Computed values

N on O's site with added H near the interface of amorphous Al2O3 on amorphous InGa3Zn2O8 (2.5 Å into the amorphous InGa3Zn2O8 from interface 1) was studied in r²SCAN (remark: one site in one model; includes a wider rearrangement of the stack; the passivant doesn't stay bonded at the defect; not checked against measurements), where its H binding energy at fixed charge state q = +1 (free-atom reference, positive = bound) equals 3.71 eV.
a Si vacancy with added H near the interface of SiO2 on Si(001) (model 2) (2.7 Å into the Si from interface 1) was studied in r²SCAN (remark: one site in one model; includes a wider rearrangement of the stack; not checked against measurements), where its H binding energy at fixed charge state q = +1 (free-atom reference, positive = bound) equals 2.83 eV, its H binding energy at fixed charge state q = 0 (free-atom reference, positive = bound) equals 2.99 eV, its H binding energy at fixed charge state q = -1 (free-atom reference, positive = bound) equals 2.98 eV, its binding energy relative to an isolated H atom with the Fermi level at the Si valence band maximum (positive = bound) equals 2.99 eV, its binding energy relative to an isolated H atom with the Fermi level at Si midgap (positive = bound) equals 2.98 eV and its BE relative to gas-phase atomic H (EC − EF = 0 in Si, positive = favorable binding) equals 2.98 eV.
Within r²SCAN, substitutional Sn on an Ga site with added H near the amorphous Al2O3/amorphous InGaZnO4 interface (2.5 Å into the amorphous InGaZnO4 from interface 2) (remark: one site in one model; not checked against measurements) is found to have an energy released on binding a free H atom, with the Fermi level at the valence-band maximum of amorphous InGaZnO4 of 4.34 eV, an Eb(H) at EF = midgap of a-InGaZnO4 (vs. free H atom, Eb > 0 means bound) of 3.58 eV and a binding energy Eb referenced to an isolated H atom, positive for a bound state, for the Fermi level at the conduction band minimum of amorphous InGaZnO4 of 2.83 eV.
Within HISS, substitutional W on an Ga site with added H near the amorphous HfO2/amorphous InGaZnO4 interface (1.4 Å into the amorphous InGaZnO4 from interface 1) (remark: one site in one model; includes a wider rearrangement of the stack; not checked against measurements) is found to have a H binding energy at fixed charge state q = +3 (free-atom reference, positive = bound) of 1.80 eV and a H binding energy at fixed charge state q = +2 (free-atom reference, positive = bound) of 2.60 eV.
V_O–H complex near the a-La2O3/a-SiO2 interface (0.3 Å into the amorphous SiO2 from interface 1) was studied in r²SCAN (remark: one site in one model; not checked against measurements), where its H binding energy at fixed charge state q = +1 (free-atom reference, positive = bound) equals 4.00 eV, its H binding energy at fixed charge state q = 0 (free-atom reference, positive = bound) equals 1.93 eV and its Eb(H) at EF = midgap of a-La2O3 (vs. free H atom, Eb > 0 means bound) equals 3.73 eV.
Within HISS, B_C–H complex near the SiO2/4H-SiC(11-20) interface (2.2 Å into the 4H-SiC from interface 1) (remark: one site in one model; not checked against measurements) is found to have a H binding energy at fixed charge state q = -1 (free-atom reference, positive = bound) of 1.02 eV, an E_bind(H) (isolated-atom reference, exothermic positive, EF at midgap of 4H-SiC) of 2.72 eV and a H binding energy Eb (free-atom reference, positive if bound, EF at the 4H-SiC CBM) of 1.02 eV.
the oxygen vacancy with an added hydrogen atom near the interface of amorphous Al2O3 deposited on monolayer MoS2 (1.5 Å into the amorphous Al2O3 from interface 1) was studied in r2SCAN+rVV10 (remark: one site in one model; not checked against measurements), where its H binding energy at fixed charge state q = +1 (free-atom reference, positive = bound) equals 3.91 eV.
an N dangling bond + H, backed by two Si, near the interface of Si3N4 on polar Al0.25Ga0.75N faces (2.8 Å into the amorphous Si3N4 from interface 1, the metal face, (0001), of Al0.25Ga0.75N against Si3N4) was studied in HISS (remark: one site in one model; a lower structure may be missing; not checked against measurements), where its H binding energy at fixed charge state q = 0 (free-atom reference, positive = bound) equals 4.90 eV, its H binding energy Eb (free-atom reference, positive if bound, EF at Al0.25Ga0.75N midgap) equals 4.58 eV and its binding energy relative to an isolated H atom with the Fermi level at the conduction band minimum of Al0.25Ga0.75N (positive = bound) equals 2.27 eV.